First-principles data

crystal  system  method  remark  electron affinity [eV]
ordered Hf0.5Ti0.5Se2  2D sheet  DFT-r2SCAN  -  5.35
CaZnCl4  2D sheet, +1.5% biaxial strain in its plane  HSE06@PBE  -  3.53
Zr3Se5S  sheet, on the lattice of Sn3Se5S  DFT-PBE  -  5.07
Sb2SeTe2  2D sheet  DFT-PBEsol  doubtful  4.18
ordered W0.5Mo0.5Te2  2D sheet, +0.75% uniaxial strain in its plane, at right angles to a shortest lattice vector  DFT-PBE  -  3.63
Hf2ZrS2Se4  2D sheet, +1% biaxial strain in its plane  HSE06@PBE  -  4.63
BiSbTe3  2D sheet, +1.5% uniaxial strain in its plane, at right angles to a shortest lattice vector  HSE06@PBE  -  4.18
RbNbCl6  2D sheet  DFT-r2SCAN  -  5.50
antimony trisulfide  2D sheet  SCAN  -  5.21
bismuth sulfide  2D sheet  DFT-PBE  -  5.36
HgPSe2S  2D sheet  DFT-PBEsol  -  4.35
MnPO3  sheet  DFT-PBEsol  not the ground state  5.30
GST124  2D sheet  DFT-PBEsol  doubtful  4.18
GaSe  sheet, -0.8% uniaxial strain along a shortest lattice vector  HSEsol  -  3.40
CdCaCl4  2D sheet  DFT-PBE  -  4.03
PdTa2S5  2D sheet, on the lattice of PdTa2Se5  HSE03  -  5.29